Simulation summary

When wurtzite magnesium sulfide (P6_3mc, no. 186) is calculated with PET-OMAD-S (machine-learned potential), the ΔEf is -1.43 eV per atom. As measured, MgS (niningerite, Fm-3m) has a formation enthalpy of -348 kJ/mol (298.15 K). We ran LAK on Zr3Ta4C7 (R3m, no. 160) (remark: doubtful: it includes the strain energy of another functional's geometry) and found that its ΔEf is -0.82 eV per atom. When In3Al2P4As (Imm2, no. 44) is calculated with r2SCAN, the ΔEf is -0.49 eV per atom. We ran r2SCAN on La4BiSbSe2 (P2/m, no. 10) and found that its ΔEf is -1.83 eV per atom. When Ti3Ru2Pt (P4/mmm, no. 123) is calculated with OFR2 (remark: doubtful: it includes the strain energy of another functional's geometry), the ΔEf is -0.77 eV per atom. When PtCu5Ti4 (P3m1, no. 156) is calculated with PBEsol, the ΔEf is 0.04 eV per atom. When Cu2SiSe3 (Cm, no. 8) (Cm site ordering) is calculated with LDA (remark: doubtful: it includes the strain energy of another functional's geometry), the ΔEf is -0.17 eV per atom. When CoMnO2F2 (Cmmm, no. 65) is calculated with rVV10 (remark: not the ground state), the ΔEf is -1.78 eV per atom. When SnMoSe3Te (Pm, no. 6) is calculated with SOGGA11 (remark: doubtful: it includes the strain energy of another functional's geometry), the ΔEf is -0.15 eV per atom. We ran PBEsol on BaYLiSe3 (Cmcm, no. 63) and found that its ΔEf is -1.85 eV per atom. We ran BEEF-vdW on WPtS3Te (P3m1, no. 156) and found that its ΔEf is -0.28 eV per atom. When CsGeN (P4/nmm, no. 129) is calculated with LDA, the ΔEf is 0.01 eV per atom.